amorphous In-Zn oxide (In:Zn = 5:1), In atom (bonded to 5 O; 3.70 Å from the defect) at an O vacancy (charge +2; the missing O was bonded to 3 In; nearest metals In at 1.9 Å, In at 2.0 Å, In at 2.2 Å, In at 3.7 Å and In at 3.9 Å) by LAK on r2SCAN geometries (remark: such values missed their lab check, which had only other elements; a learned potential made the glass) => quadrupole coupling C_Q of ¹¹⁵In -161 MHz